Me-amd* + SiCl3* formation from SiCl3N(C(CH3)(NCH3))(CH3)* on (110)-oriented, Co/Si-terminated CoSi2, Me-amd: N,N'-dimethylacetamidinate
functional: harmonic transition-state theory on r2SCAN+rVV10//rev-vdW-DF2
remark: the same calculation in rev-vdW-DF2 missed its lab check on barriers; a lower, chelated state may have been missed; the saddle is mainly another motion than the bond's breaking
log10 of the forward rate constant in s⁻¹ (200 °C): 5.8
log10 of the forward rate constant in s⁻¹ (300 °C): 6.7
log10 of the forward rate constant in s⁻¹ (400 °C): 7.3

cleavage of AlHCl* into AlH* and Cl* on Al/Cu-terminated η2-CuAl(001) (setting with b shortest and a longest)
functional: harmonic transition-state theory on r2SCAN+rVV10//rev-vdW-DF2
remark: the same calculation in rev-vdW-DF2 missed its lab check on barriers; the saddle has no imaginary mode on a rigid slab
log10 of the forward rate constant in s⁻¹ (200 °C): 7.6
log10 of the forward rate constant in s⁻¹ (300 °C): 8.4
log10 of the forward rate constant in s⁻¹ (400 °C): 8.9
log10 of the backward rate constant in s⁻¹ (300 °C, per site at unit coverages): 8.1

Al(C2H5)2F* → Al(C2H5)F* + C2H5* on D0₂₃ ZrAl3(110) (Al-terminated)
functional: harmonic transition-state theory on optB88-vdW//rev-vdW-DF2
remark: the same calculation in rev-vdW-DF2 missed its lab check on barriers
log10 of the forward rate constant in s⁻¹ (200 °C): 12.5
log10 of the forward rate constant in s⁻¹ (300 °C): 12.5
log10 of the forward rate constant in s⁻¹ (400 °C): 12.5
log10 of the backward rate constant in s⁻¹ (300 °C, per site at unit coverages): 11.1
log10 of the reaction probability per collision from the gas (300 °C): 0.0

acac_ad + H2O2_ad → Hacac_ad + OOH_ad on the (111) surface of Pt, Hacac: acetylacetone (enol), acac: acetylacetonate
functional: harmonic transition-state theory on RPBE//rev-vdW-DF2
remark: a lower minimum lies just before the saddle
log10 of the forward rate constant in s⁻¹ (200 °C, per site at unit coverages): 10.6
log10 of the forward rate constant in s⁻¹ (300 °C, per site at unit coverages): 10.8
log10 of the forward rate constant in s⁻¹ (400 °C, per site at unit coverages): 10.9

Langmuir–Hinshelwood step TiI4* + H* → TiI3* + HI* on H-precovered (17.1 H per nm²), Al-terminated Al3Ti(110), A = 1.4 nm²
functional: harmonic transition-state theory on optB88-vdW//rev-vdW-DF2
remark: the same calculation in rev-vdW-DF2 missed its lab check on clean surfaces' barriers; the surface itself rearranges; the layer rearranges into a higher form than its reference, and a lower one may exist; an adsorbed state may be short-lived; it may split as it lands; close to its periodic image, so may depend on the cell's size; the search may have missed a lower arrangement of the layer; may be too fast, as any rise to the separated fragments isn't counted
log10 of the forward rate constant in s⁻¹ (200 °C, per site at unit coverages): -1.5
log10 of the forward rate constant in s⁻¹ (300 °C, per site at unit coverages): 1.1
log10 of the forward rate constant in s⁻¹ (400 °C, per site at unit coverages): 2.9

the reaction ScCl3* + H* → ScCl2* + HCl* on Sc/Si-terminated ScSi(010) (axes c < a < b)
functional: harmonic transition-state theory on rev-vdW-DF2
remark: this method missed its lab check on barriers; freeing the products takes more than this barrier; the path's real top is probably higher; only an estimate, as no saddle converged; a reactant or product has no intact minimum
log10 of the forward rate constant in s⁻¹ (200 °C, per site at unit coverages): -19.1
log10 of the forward rate constant in s⁻¹ (300 °C, per site at unit coverages): -13.1
log10 of the forward rate constant in s⁻¹ (400 °C, per site at unit coverages): -8.9

reaction SiBr* + H* → HBr* + Si* on Si-terminated ZrSi2(021) (axes c < a < b)
functional: harmonic transition-state theory on RPBE//rev-vdW-DF2
remark: only an estimate, as no saddle converged
log10 of the forward rate constant in s⁻¹ (200 °C, per site at unit coverages): -5.0
log10 of the forward rate constant in s⁻¹ (300 °C, per site at unit coverages): -1.9
log10 of the forward rate constant in s⁻¹ (400 °C, per site at unit coverages): 0.3
log10 of the backward rate constant in s⁻¹ (300 °C, per site at unit coverages): 12.2

the reaction Al(acac)Cl* → Al(acac)* + Cl* on Al-terminated NiAl(100), acac: acetylacetonate
functional: harmonic transition-state theory on RPBE//rev-vdW-DF2
remark: an earlier saddle may be higher
log10 of the forward rate constant in s⁻¹ (200 °C): 4.1
log10 of the forward rate constant in s⁻¹ (300 °C): 5.7
log10 of the forward rate constant in s⁻¹ (400 °C): 6.8
log10 of the backward rate constant in s⁻¹ (300 °C, per site at unit coverages): 9.9

the reaction Cu(P(CH3)3)(Cp)* → Cu(P(CH3)3)* + (Cp)* on Al-terminated θ-CuAl2(001) precovered with 21.9 Cu per nm², 1.83 nm² cell
functional: harmonic transition-state theory on optB88-vdW//rev-vdW-DF2
remark: the same calculation in rev-vdW-DF2 missed its lab check on clean surfaces' barriers; an adsorbate's ring lies on the surface, and has nearly left its metal; it may split as it lands; the layer has a lower arrangement that the search missed; the saddle has no imaginary mode on a rigid slab; the layer is metastable; may be too fast, as any rise to the separated fragments isn't counted
log10 of the forward rate constant in s⁻¹ (200 °C): 12.3
log10 of the forward rate constant in s⁻¹ (300 °C): 12.3
log10 of the forward rate constant in s⁻¹ (400 °C): 12.4

reaction W(CH3)6* + H* → W(CH3)5* + CH4* on Si-terminated tetragonal WSi2(112) precovered with 7.2 H per nm², A = 1.24 nm²
functional: harmonic transition-state theory on optB88-vdW//rev-vdW-DF2
remark: the same calculation in rev-vdW-DF2 missed its lab check on clean surfaces' barriers; the layer rearranges into a higher form than its reference, and a lower one may exist; may be too fast, as any rise to the separated fragments isn't counted
log10 of the forward rate constant in s⁻¹ (200 °C, per site at unit coverages): 6.8
log10 of the forward rate constant in s⁻¹ (300 °C, per site at unit coverages): 7.8
log10 of the forward rate constant in s⁻¹ (400 °C, per site at unit coverages): 8.5

Al(N(CH3)2)(Cp)(ads) → Al(N(CH3)2)(ads) + Cp(ads) on Ni2Al3(10-11) (Al termination)
functional: harmonic transition-state theory on rev-vdW-DF2
remark: this method missed its lab check on barriers
log10 of the forward rate constant in s⁻¹ (200 °C): 6.5
log10 of the forward rate constant in s⁻¹ (300 °C): 7.8
log10 of the forward rate constant in s⁻¹ (400 °C): 8.7
log10 of the backward rate constant in s⁻¹ (300 °C, per site at unit coverages): 5.4

the reaction Ir(acac)(CO)2* → Ir(CO)2* + acac* on Ir(211) precovered with 7.7 O per nm², 1.82 nm² cell, acac: acetylacetonate
functional: harmonic transition-state theory on optB88-vdW//rev-vdW-DF2
remark: the same calculation in rev-vdW-DF2 missed its lab check on clean surfaces' barriers; an adsorbed state may be short-lived; it may split as it lands; may be too fast, as any rise to the separated fragments isn't counted
log10 of the forward rate constant in s⁻¹ (200 °C): 6.1
log10 of the forward rate constant in s⁻¹ (300 °C): 7.5
log10 of the forward rate constant in s⁻¹ (400 °C): 8.4

ZnCl2* → ZnCl* + Cl* on Ru(0001) already carrying 15.7 × 10¹⁴ Zn adatoms/cm², A = 1.02 nm²
functional: harmonic transition-state theory on RPBE//rev-vdW-DF2
log10 of the forward rate constant in s⁻¹ (200 °C): 11.8
log10 of the forward rate constant in s⁻¹ (300 °C): 11.9
log10 of the forward rate constant in s⁻¹ (400 °C): 11.9
log10 of the backward rate constant in s⁻¹ (300 °C, per site at unit coverages): 11.2
log10 of the reaction probability per collision from the gas (300 °C): -2.2

reaction CH3OH* + O* → CH3O* + OH* on Mo(110) precovered with 10.7 O per nm², A = 1.12 nm²
functional: harmonic transition-state theory on RPBE//rev-vdW-DF2
remark: the layer has a lower arrangement that the search missed; the layer rearranges into a higher form than its reference, and a lower one may exist
log10 of the forward rate constant in s⁻¹ (200 °C, per site at unit coverages): 3.9
log10 of the forward rate constant in s⁻¹ (300 °C, per site at unit coverages): 5.4
log10 of the forward rate constant in s⁻¹ (400 °C, per site at unit coverages): 6.4

decomposition of adsorbed MoCl5 to adsorbed MoCl4 and adsorbed Cl on silicon-terminated Mo3Si(110) with 8.9 preadsorbed silicon atoms per square nanometer, A = 1.35 nm²
functional: harmonic transition-state theory on RPBE//rev-vdW-DF2
remark: it may split as it lands; further bonds break past the saddle
log10 of the forward rate constant in s⁻¹ (200 °C): 6.3
log10 of the forward rate constant in s⁻¹ (300 °C): 7.3
log10 of the forward rate constant in s⁻¹ (400 °C): 8.1

reaction RuCl2(CO)3* → RuCl2(CO)2* + CO* on Al-terminated RuAl(100) precovered with 3.7 C2H5 per nm², A = 1.07 nm²
functional: harmonic transition-state theory on r2SCAN+rVV10//rev-vdW-DF2
remark: the same calculation in rev-vdW-DF2 missed its lab check on clean surfaces' barriers; the layer rearranges into a higher form than its reference, and a lower one may exist; may be too fast, as any rise to the separated fragments isn't counted
log10 of the forward rate constant in s⁻¹ (200 °C): 3.3
log10 of the forward rate constant in s⁻¹ (300 °C): 4.8
log10 of the forward rate constant in s⁻¹ (400 °C): 5.8